Hf₂N₂S (Immm, orthorhombic), substitutional silicon on the nitrogen site, at the defect's most favorable μ limit / r²SCAN with HSE06 band edges (remark: further charges may be stable) / formation energy with Fermi level at valence band top (charge +3): -0.40 eV / formation energy with Fermi level at valence band top (charge +2): 1.08 eV / formation energy with Fermi level at valence band top (charge +1): 3.08 eV / formation energy with Fermi level at valence band top (charge 0): 4.75 eV / formation energy with Fermi level at valence band top (charge -1): 6.33 eV
Ba₃Ta₂.₅Nb₂.₅O₁₅ (P4/mbm, tetragonal), configurationally random alloy / r²SCAN / mean nearest neighbour distances (Ta–O): 1.99 Å / mean nearest neighbour distances (Nb–O): 2.00 Å
ZnBeGe₂N₄ (I4̄, tetragonal), germanium vacancy, 2d (0, 0.5, 0.75), μi fixed by equilibrium with the decomposition products / r²SCAN with HSE06 band edges (remark: further charges may be stable) / formation energy with Fermi level at valence band top (charge -2): 11.61 eV / formation energy with Fermi level at valence band top (charge -3): 14.38 eV / formation energy with Fermi level at valence band top (charge -4): 17.71 eV
Sc₄In₂O₉ (scandium indium oxide) (P3̄c1, trigonal), substitutional tin on the indium site / r²SCAN with HSE06 band edges / unpaired electrons (charge +1): 0.00 / unpaired electrons (charge 0): 1 / unpaired electrons (charge -1): 0.00
TlAlGeS₃ (P2₁/m, monoclinic), germanium antisite on the aluminum site / r²SCAN with HSE06 band edges (remark: further charges may be stable) / zero phonon line (electron capture at charge +1): 0.90 eV / relaxation energy (electron capture at charge +1): 0.40 eV / mean phonon energy (electron capture at charge +1): 31 meV / lower bound on the Huang Rhys factor (electron capture at charge +1): 13.0 / classical barrier to nonradiative capture (electron capture at charge +1): 0.16 eV / emission peak if radiative (electron capture at charge +1): 0.50 eV
TbIrIn (P-62m), (0001) surface, ending in Ir2In3 over Tb3Ir and, on the other side, ending in Tb3Ir over Ir2In3 / r²SCAN / mean surface energy: 1.40 J/m² / mean tensile surface stress averaged over directions: 0.7 N/m
CdGaSbS (R3m, rhombohedral), neutral gallium vacancy, Ga-rich regime / r²SCAN+rVV10 / unrelaxed formation energy: 3.20 eV
Y0.875Gd0.125TiO3 (Pnma), random alloy / HSE06 / computed band gap: 2.15 eV
AgMgVO₄ (silver magnesium vanadium oxide) (Pnma, orthorhombic), substitutional lithium on the magnesium site / r²SCAN with HSE06 band edges (remark: further charges may be stable) / zero phonon line (electron capture at charge 0): 3.05 eV / relaxation energy (electron capture at charge 0): 0.70 eV / mean phonon energy (electron capture at charge 0): 63 meV / lower bound on the Huang Rhys factor (electron capture at charge 0): 11.1 / classical barrier to nonradiative capture (electron capture at charge 0): 1.97 eV / emission peak if radiative (electron capture at charge 0): 2.35 eV
α-alumina, zirconium–zinc complex (Zr_Al–Zn_Al) / PBE0 / binding energy (positive if they attract) (Zn_Al(+1) + Zr_Al(+1) → Zn_Al–Zr_Al(+2)): -0.13 eV / binding energy (positive if they attract) (Zn_Al(0) + Zr_Al(+1) → Zn_Al–Zr_Al(+1)): 0.30 eV / binding energy (positive if they attract) (Zn_Al(-1) + Zr_Al(+1) → Zn_Al–Zr_Al(0)): 0.73 eV / binding energy (positive if they attract) (Zn_Al(-1) + Zr_Al(0) → Zn_Al–Zr_Al(-1)): 0.23 eV
strontium orthostannate (Cmce, orthorhombic), hydrogen interstitial defect / r²SCAN with HSE06 band edges / transition level above valence band (+1/-1): 3.66 eV / transition level below conduction band (+1/-1): 0.95 eV
Sr5CaTe6 (C2/m), (010) surface, ending in Sr2Te2 over SrCaTe2 / r²SCAN+rVV10 / outer atoms move out from slab middle (Te): 0.06 Å / outer atoms move out from slab middle (Sr): -0.20 Å
NiZnSb (F-43m), (110) surface, ending in half a plane of NiZnSb over NiZnSb / r²SCAN / work function: 4.50 eV
KYGeS4 (P21), (001) surface, ending in K over S, from the bulk band edges / HSE06 / ionization energy: 4.72 eV
Hf6Co16Si7 (Fm-3m), (100) surface, ending in 4 Co over Hf4Si3 / r²SCAN / work function: 4.07 eV
Gd₂GeO₅ (210) surface (Pnma, orthorhombic), top layer 3 O, then 2 O, from the bulk band edges / r²SCAN / ionization energy: 6.24 eV
dolomite calcium magnesium carbonate, oxygen vacancy / r²SCAN with HSE06 band edges / zero phonon line (electron capture at charge +1): 4.50 eV / relaxation energy (electron capture at charge +1): 1.94 eV / mean phonon energy (electron capture at charge +1): 106 meV / lower bound on the Huang Rhys factor (electron capture at charge +1): 18.4 / classical barrier to nonradiative capture (electron capture at charge +1): 0.84 eV / emission peak if radiative (electron capture at charge +1): 2.56 eV
α-Bi₂O₂(SeO₃) (Aem2, orthorhombic), neutral bismuth vacancy, Bi-rich chemical potential, lattice site 4c, frac. coords. [0.38, 0.25, 0.47] / r²SCAN+rVV10 / formation energy: 5.68 eV
HgₓRu₁₋ₓS (x = 0.733) (F4̄3m, cubic), configurationally random alloy / r²SCAN+rVV10 (remark: The cell didn't keep the structure that is given, since its atoms moved up to 1.1 Å from their sites, so its values are those of a distorted form) / mixing energy: 97.1 meV/atom / interaction parameter: 0.993 eV per shared site / net spin moment: 0.00 μB/atom / density: 7.59 g/cm³ / volume above Vegard's law: -2.5 %
orthorhombic perovskite scandium aluminate, oxygen self-interstitial / r²SCAN with HSE06 band edges (remark: further charges may be stable) / unpaired electrons (charge +1): 1 / unpaired electrons (charge 0): 0.00 / unpaired electrons (charge -2): 0.00
cubic scandium oxide (Ia3̄, cubic), vacancy–magnesium complex (V_Sc–Mg_Sc) / HSE06 / metastable transition level above valence band (-1/-2): 2.40 eV / metastable transition level below conduction band (-1/-2): 3.30 eV / metastable transition level above valence band (-2/-3): 1.95 eV / metastable transition level below conduction band (-2/-3): 3.74 eV
orthorhombic dinickel silicide, Al at infinite dilution / r²SCAN (remark: it replaces Si) / heat of solution at saturation: -0.07 eV / change of volume: 1.5 Å³ per solute atom
Sr₂LaGaO₅ (strontium lanthanum gallium oxide) (Fmmm, orthorhombic), substitutional nitrogen on the oxygen site, 16m site (0, 0.15, 0.15), most favorable growth conditions for the defect / r²SCAN with HSE06 band edges / formation energy with Fermi level in mid gap: 1.31 eV
Sc2WO6 (P42/mnm), Mg on Sc's site / r²SCAN with HSE06 band edges (remark: further charges may be stable) / unpaired electrons (charge 0): 1 / unpaired electrons (charge -1): 0.00
In4As3P (Pmm2), In vacancy, site 1a at 0 0 0 / r²SCAN+rVV10 with HSE06 band edges (remark: further charges may be stable) / transition level above valence band (+1/-3): 0.56 eV / transition level below conduction band (+1/-3): 0.08 eV
CuNbO₃ (copper niobium oxide) (P2₁/c, monoclinic), neutral copper vacancy, Cu-rich regime / r²SCAN / unrelaxed formation energy: 0.22 eV / change of net moment: 1 μB
PbSe2 (I4/mcm) / r²SCAN+rVV10 / nearest neighbours (Se–Se): 2.37 Å / nearest neighbours (Pb–Se): 3.18 Å
Ba₂La₂NiTe₂O₁₂ (0001) surface (R3̄, rhombohedral), top layer Ba, then 3 O / r²SCAN+U / tensile surface stress averaged over directions: 0.1 N/m
Rb₆InP₃S₁₄ (C2/c, monoclinic), hydrogen interstitial defect / r²SCAN+rVV10 with HSE06 band edges / unpaired electrons (charge +1): 0.00 / unpaired electrons (charge 0): 1 / unpaired electrons (charge -1): 0.00
strontium pyrovanadate (C2/m, monoclinic), substitutional fluorine on the oxygen site, 4i position, fractional coordinates 0.37, 0, 0.71 / r²SCAN with HSE06 band edges / transition level above valence band (+1/0): 3.10 eV / transition level below conduction band (+1/0): 1.79 eV
Cs2CrH4F10 (P21/c), (011) surface, ending in HF (out of CsH2F) over HF2, CsH (out of CsH2F) and F / r²SCAN+U / surface energy: 0.13 J/m2
CaRu₂GeC (001) surface (Cmcm, orthorhombic), top layer a half layer of CaGe, then Ru / r²SCAN / outer atoms move out from slab middle (Ca): -0.20 Å / outer atoms move out from slab middle (Ge): -0.43 Å